Computed values

A free-standing 2D crystal of ordered BiSbS1.5Se1.5 (Pmc2_1, #26) (layer number N = 1) was studied in DFT-PBEsol (remark: doubtful), where its EA equals 4.56 eV. CsNaHgTe2 (I-4m2, #119) was studied in WC, where its conduction-band effective mass equals 0.10 mₑ. Within HSE12s, the (100) surface of Ba4BiI5 (Immm) (10.3 Å film) is found to have a calculated bandgap energy of 1.31 eV. Within DFT (r2SCAN), orthorhombic dicobalt silicide(110) (film thickness 5.8 Å) is found to have a DOS spin polarization near E_F of -25.06 % and a max. atomic spin moment m_s of 1.640 μB. A (100) film of Hf2In5 (about 10 Å thick, with Mg for the outermost In) was studied in HSE12, where its average DOS within approximately ±0.2 eV of the Fermi level equals 0.670 states/eV per atom. Within hybrid DFT (HSE06), Nb substituting for V in SrVSi2O7 (P21/m) (1 in 4) is found to have a max. atomic spin moment m_s of 0.793 μB. Within TM, titanium orthosilicate(100) (P-42_1m, #113) (film thickness 4.4 Å) is found to have an ionisation energy of 8.01 eV. Within vdW-DF3-opt2, a cadmium atom occupying a copper lattice site in BaLaCuO4 (I4mm, #107) (sublattice concentration 1/5) (remark: doubtful: it includes the strain energy of another functional's geometry) is found to have an energy of substitution of 0.27 eV. Mg7AuC12 (P1, #1) (pair in the middle configuration) was studied in r²SCAN+rVV10, where its defect pairing energy (negative when pairing is favourable) equals -0.586 eV. Within SevenNet-0 (machine-learned potential), Fe substituting for Cr (site 2 of 5) in Nb3Cr5N4 (P4mm) (1 in 20) is found to have an energy of substitution of 0.41 eV. A neutral Zn vacancy (next to 3 S and 1 Te) in Cd4Zn4S5Te3 (P3m1) (48-atom cell, from the pure elements) was studied in r²SCAN+D3(BJ) (remark: doubtful: it includes the strain energy of another functional's geometry), where its formation energy E_f equals 3.05 eV. Within hybrid DFT (HSE06), BaCa2Mg2Sn2(10-11) (R-3m, #166) (film thickness 13.0 Å) is found to have a calculated bandgap energy of 0.00 eV. WNi3(100) (I4/mmm, #139) (film thickness 5.3 Å) was studied in hybrid DFT (HSE06), where its average DOS within approximately ±0.2 eV of the Fermi level equals 0.638 states/eV per atom. Within hybrid DFT (HSE06), Pt2AuSn4(0001) (R-3m, #166) (film thickness 9.2 Å) (remark: doubtful) is found to have a vacuum work function of 3.96 eV. ScHfZn2(110) (Fm-3m, #225) (film thickness 9.3 Å) was studied in DFT (r2SCAN), where its average distance from each atom to its closest neighbor equals 2.809 Å, its slab thickness between the outermost nuclei equals 7.125 Å and its shortest interatomic contact equals 2.779 Å. Within DFT (r2SCAN), the (100) surface of CaZn2AlSi (I-4m2) (6.0 Å film) is found to have a surface energy of 1.05 J m-2. A niobium atom occupying a hafnium lattice site (site 2 of 3) in ordered Hf1.5Ti1.5CN2 (P3m1, #156) (sublattice concentration 1/12) was studied in DFT (r2SCAN), where its energy of substitution equals 1.30 eV. BaBi4O6Br2 (I4/mmm, #139) was studied in rVV10 (remark: doubtful), where its average DOS within approximately ±0.4 eV of the Fermi level equals 0.215 states/eV per atom. Within DFT-PBEsol, Ba2WInO6 (Fm-3m, #225) is found to have an average DOS within approximately ±0.4 eV of the Fermi level of 0.566 states/eV per atom. Fr2AsOF5(100) (I4mm, #107) (film thickness 12.7 Å) was studied in hybrid DFT (HSE06), where its calculated bandgap energy equals 5.05 eV. A zinc atom occupying a silver lattice site in AgCuIn2Te4 (I-42m, #121) (sublattice concentration 1/4) was studied in DFT (r2SCAN), where its energy of substitution equals 0.11 eV. A neutral chlorine vacancy in CsCaSbCl6 (P312, #149) (supercell size: 27 atoms) was studied in DD-RSH-CAM, where its calculated largest spacing between adjacent energy levels near the Fermi level equals 3.864 eV, its calculated occupied-unoccupied gap equals 3.864 eV, its net μ_spin per cell equals 1 μB and its max. atomic spin moment m_s equals 0.418 μB. Bi substituting for Sn in Au5Sn (R32) (1 in 4) was studied in DFT (r2SCAN), where its doped-site bond distance d_avg, averaged over the 12 nearest neighbours equals 3.043 Å and its ΔV_atom/V_atom equals 1.477 %. A neutral Cl interstitial in CsCu2Cl2I (P21/m) (24-atom cell) was studied in DFT (LDA) (remark: doubtful), where its net μ_spin per cell equals 0.005 μB and its max. atomic spin moment m_s equals 0.001 μB. Within hybrid DFT (HSE06), Ga6P5As(10-10) (P31m, #157) (film thickness 11.6 Å) is found to have a surface energy of 0.74 J m-2. Within DFT (r2SCAN), BeZn3S4 (P-43m, #215) is found to have a volume of 18.2 A^3/atom. Within DFT (r2SCAN), the (100) surface of Ge5Si3C2 (Imm2) (7.2 Å film) is found to have an average distance from each atom to its closest neighbor of 2.143 Å, a slab thickness between the outermost nuclei of 6.762 Å and a shortest interatomic contact of 1.859 Å. A neutral F vacancy (site 3 of 3) in KFeAgF6 (C2) (27-atom cell, from the pure elements) was studied in DFT-PBEsol, where its formation energy E_f equals 2.19 eV. Hf2TiSiGe (Pmc2_1, #26) was studied in HISS, where its volume equals 17.3 A^3/atom. Within rev-vdW-DF2, In4AlGaTe2Se4 (Cm, #8) is found to have a formation energy per atom of -0.43 eV per atom. Within DFT-PBEsol, a (100) thin film of V4N3 (thickness ~8 Å, Cr replacing the outermost V atoms) (remark: doubtful) is found to have a net spin moment of 0.05 μB per atom. Within hybrid DFT (HSE06), a neutral Sc vacancy in LaScNi2Ga2 (P-3m1) (24-atom cell) is found to have an average DOS within approximately ±0.4 eV of the Fermi level of 0.622 states/eV per atom.